Computed values

Fe2Co3Pt2Ni [C2], Ag substituting for Ni, 1 in 4
functional: r2SCAN
remark: doubtful: it includes the strain energy of another functional's geometry
substitutional energy: 1.08 eV

ZrMo2O8 [C2/m], W_Mo, 1 in 8
functional: vdW-DF2
remark: doubtful: it includes the strain energy of another functional's geometry
substitutional energy: -1.17 eV

PtCu3 [I4/mmm], Au_Cu (site 2 of 2), 1 in 24
functional: optB88-vdW
remark: doubtful: it includes the strain energy of another functional's geometry
substitutional energy: 0.44 eV

MgHg2Zn2Te5 [R3m], Ga_Hg (site 1 of 2), 1 in 8
functional: HSE06
remark: doubtful: it includes the strain energy of another functional's geometry
substitutional energy: 0.60 eV